Simulation summary

According to DFT-LDA, monoclinic In5GaAs2P2Sb2 (space group C2) has an energy of mixing from In5GaP4Sb2 and In5GaAs4Sb2 in the C222 structure of 0.196 meV/atom.